Computed values

[r2SCAN] AuAsTeO6 [P-31c, No. 163]: abs. cross section per particle volume (small sphere in water, 400–700 nm) = 5.6 μm²/μm³, abs. cross section per particle volume (small sphere in water, 700–1350 nm) = 3.9 μm²/μm³
[r2SCAN] SrCa2Mg9 [R-3m]: abs. cross section per particle volume (small sphere in water, 400–700 nm) = 22 μm²/μm³, abs. cross section per particle volume (small sphere in water, 700–1350 nm) = 3.2 μm²/μm³
[r2SCAN] Y6C4Te [Cmcm, No. 63]: abs. cross section per particle volume (small sphere in water, 400–700 nm) = 15 μm²/μm³, abs. cross section per particle volume (small sphere in water, 700–1350 nm) = 6.5 μm²/μm³
[r2SCAN] InCuS2 [R3m, No. 160]: abs. cross section per particle volume (small sphere in water, 400–700 nm) = 6.7 μm²/μm³, abs. cross section per particle volume (small sphere in water, 700–1350 nm) = 2.2 μm²/μm³
[r2SCAN] PbCdCa [P-62m, No. 189]: abs. cross section per particle volume (small sphere in water, 400–700 nm) = 12 μm²/μm³, abs. cross section per particle volume (small sphere in water, 700–1350 nm) = 2.4 μm²/μm³
[r2SCAN] HfPd9Sn2 [P4/mmm]: abs. cross section per particle volume (small sphere in water, 400–700 nm) = 13 μm²/μm³, abs. cross section per particle volume (small sphere in water, 700–1350 nm) = 3.0 μm²/μm³
[r2SCAN] Sn2CuPt9 [P4/mmm, No. 123]: abs. cross section per particle volume (small sphere in water, 400–700 nm) = 12 μm²/μm³, abs. cross section per particle volume (small sphere in water, 700–1350 nm) = 3.2 μm²/μm³
[r2SCAN] CaBe2Ge2-type Pt2LaGe2: abs. cross section per particle volume (small sphere in water, 400–700 nm) = 21 μm²/μm³, abs. cross section per particle volume (small sphere in water, 700–1350 nm) = 6.7 μm²/μm³
[r2SCAN] Ca2MgAu3 [P-3m1]: abs. cross section per particle volume (small sphere in water, 400–700 nm) = 37 μm²/μm³, abs. cross section per particle volume (small sphere in water, 700–1350 nm) = 3.0 μm²/μm³
[r2SCAN] GaRuCa4 [C2/c, No. 15]: abs. cross section per particle volume (small sphere in water, 400–700 nm) = 24 μm²/μm³, abs. cross section per particle volume (small sphere in water, 700–1350 nm) = 5.8 μm²/μm³
[r2SCAN] Al4RhMg2Ge2 [I4/mmm, No. 139]: abs. cross section per particle volume (small sphere in water, 400–700 nm) = 6.3 μm²/μm³, abs. cross section per particle volume (small sphere in water, 700–1350 nm) = 3.6 μm²/μm³
[r2SCAN] Ru2LaB2 [Fddd, No. 70]: abs. cross section per particle volume (small sphere in water, 400–700 nm) = 12 μm²/μm³, abs. cross section per particle volume (small sphere in water, 700–1350 nm) = 5.0 μm²/μm³